MgHfN2 (R-3m, #166)
functional: DFT-r2SCAN
density of states effective mass for electrons: 0.98 m_0
effective density of states at the conduction band edge at room temperature: 2.4e+19 cm⁻³
energy separation to the next conduction band: 4.67 eV
mh*: 0.80 m_0
mdh*: 1.7 m_0
effective density of states in the valence band at room temperature: 5.4e+19 cm⁻³

AgNiF4 (P21/c)
functional: r2SCAN+U
density of states effective mass for electrons: 8.1 m_0
effective density of states at the conduction band edge at room temperature: 5.7e+20 cm⁻³
energy offset of the next same-spin conduction band: 3.82 eV
mh*: 2.4 m_0
mdh*: 4.2 m_0
effective density of states in the valence band at room temperature: 2.2e+20 cm⁻³

C13H13N3O4 (Pc, #7)
functional: r2SCAN+rVV10
density of states effective mass for electrons: 7.8 m_0
effective density of states at the conduction band edge at room temperature: 5.4e+20 cm⁻³
energy separation to the next conduction band: 0.00 eV
mh*: 31 m_0
mdh*: 18 m_0
effective density of states in the valence band at room temperature: 1.9e+21 cm⁻³

C9H18N4O2 (P-1, #2)
functional: r2SCAN+rVV10
density of states effective mass for electrons: 4.6 m_0
effective density of states at the conduction band edge at room temperature: 2.5e+20 cm⁻³
energy separation to the next conduction band: 0.03 eV
mh*: 17 m_0
mdh*: 10 m_0
effective density of states in the valence band at room temperature: 8.1e+20 cm⁻³

MnWO3F2 (Cmcm)
functional: r2SCAN+U
density of states effective mass for electrons: 6.8 m_0
effective density of states at the conduction band edge at room temperature: 4.5e+20 cm⁻³
energy offset of the next same-spin conduction band: 0.00 eV
mh*: 6.1 m_0
mdh*: 6.6 m_0
effective density of states in the valence band at room temperature: 4.2e+20 cm⁻³

TeSe (Fddd, #70)
functional: r2SCAN+rVV10
density of states effective mass for electrons: 1.2 m_0
effective density of states at the conduction band edge at room temperature: 3.3e+19 cm⁻³
energy separation to the next conduction band: 0.00 eV
mh*: 0.79 m_0
mdh*: 0.74 m_0
effective density of states in the valence band at room temperature: 1.6e+19 cm⁻³

fluorite cadmium fluoride (Fm-3m, #225)
functional: DFT-r2SCAN
density of states effective mass for electrons: 0.41 m_0
effective density of states at the conduction band edge at room temperature: 6.5e+18 cm⁻³
mh*: 3.0 m_0
mdh*: 11 m_0
effective density of states in the valence band at room temperature: 9.1e+20 cm⁻³
energy separation between the two highest valence bands: 0.00 eV

WSI (F-43m)
functional: DFT-r2SCAN
density of states effective mass for electrons: 1.5 m_0
effective density of states at the conduction band edge at room temperature: 4.8e+19 cm⁻³
energy separation to the next conduction band: 0.58 eV
mh*: 13 m_0
mdh*: 19 m_0
effective density of states in the valence band at room temperature: 2.1e+21 cm⁻³

CsK2PuO5 (Immm)
functional: DFT-r2SCAN
density of states effective mass for electrons: 14 m_0
effective density of states at the conduction band edge at room temperature: 1.3e+21 cm⁻³
energy offset of the next same-spin conduction band: 0.00 eV
mh*: 4.7 m_0
mdh*: 4.6 m_0
effective density of states in the valence band at room temperature: 2.5e+20 cm⁻³

InOF (P41212)
functional: DFT-r2SCAN
density of states effective mass for electrons: 0.30 m_0
effective density of states at the conduction band edge at room temperature: 4.2e+18 cm⁻³
energy separation to the next conduction band: 4.57 eV
mh*: 3.4 m_0
mdh*: 3.1 m_0
effective density of states in the valence band at room temperature: 1.4e+20 cm⁻³

Ca2BN2Br (R-3m, #166)
functional: DFT-r2SCAN
density of states effective mass for electrons: 0.43 m_0
effective density of states at the conduction band edge at room temperature: 7e+18 cm⁻³
energy separation to the next conduction band: 1.56 eV
mh*: 6.3 m_0
mdh*: 15 m_0
effective density of states in the valence band at room temperature: 1.4e+21 cm⁻³

C40H28MnN2O6 (P-1, #2)
functional: r2SCAN+rVV10
density of states effective mass for electrons: 1.8 m_0
effective density of states at the conduction band edge at room temperature: 6.2e+19 cm⁻³
energy offset of the next same-spin conduction band: 0.26 eV
separation between Ec↑ and Ec↓: 0.04 eV
mdh*: 12 m_0
effective density of states in the valence band at room temperature: 1.1e+21 cm⁻³